Computed values

Formula & Case & Theory & Remark & Result \\
\hline
H-capped InP(001)-2×2 & neutral Bi atom on P's site, 1.39 nm² periodic cell with one H atom on every dimer & r²SCAN+rVV10 & - & mean length of the Bi atom's bonds to the host (in the top atomic layer (a covered site)) 2.83 Å; mean length of the Bi atom's bonds to the host (in the top atomic layer (a threefold site next to one anion)) 2.83 Å; mean length of the Bi atom's bonds to the host (in the third atomic layer) 2.85 Å; mean length of the Bi atom's bonds to the host (in the fifth atomic layer) 2.80 Å; mean length of the Bi atom's bonds to the host (in the seventh atomic layer) 2.81 Å; mean length of the Bi atom's bonds to the host (in the ninth atomic layer) 2.79 Å \\
adsorbate-free Si(001)-(2×1) strained biaxially by +1.5% in the surface plane & reaction Bi (adatom) + Si (top layer) → Bi (top layer) + Si (adatom) (incorporation of an adatom), slab model with a 2.44 nm² lateral cell & r²SCAN+rVV10 & includes a change in the dimers' buckling and spins; includes a rearrangement of the surface & mean length of the Bi atom's bonds to the host (in the top layer) 2.73 Å \\